Computed values

formula  space group  case  theory  calculated bandgap [eV]  observed
Al$_4$SbAs$_3$  P-43m, #215  -3% uniaxial strain along [001]  hybrid DFT (HSE06)  1.27  -
SiGe  I2$_1$2$_1$2$_1$, #24  -  GW (G0W0 from PBE)  0.89  Si0.5Ge0.5 (alloy, amorphous): optical gap 1.45 eV (film, hydrogenated a-Si,Ge:H, about 50 at.% Ge, glow discharge, Tauc plot)
hexagonal Pd2Ge  P-62m  -1.5% biaxial strain in the (0001) plane  DFT (PBEsol)  0.00  -
HfTaC$_2$  Cm, #8  -3% biaxial strain in the (001) plane  DFT (r2SCAN)  0.00  -
CoF$_3$  R-3c, #167  -  DFT (r2SCAN)  0.00  -
6H-ZnS  P63mc  -  PBE+D3(BJ)+U  2.36  band gap 3.84 eV (6H)
SnC7  P-43m  -  GW (G0W0 from PBE)  2.40  -
Sn2TeS  P4/mmm  -  hybrid DFT (HSE06)  0.00  -
Rb$_2$FCl  Pma2, #28  -1.5% uniaxial strain along [100], other dimensions held  DFT (PBE)  4.76  -
Fe$_2$Co$_3$PtNi$_2$  Pmmm, #47  -  rVV10  0.00  -
FePd$_2$Pt  Fmmm, #69  no spin  BLYP  0.00  -
Gd$_2$AlGaO$_6$  Cm, #8  -  DFT (PBEsol)  1.21  -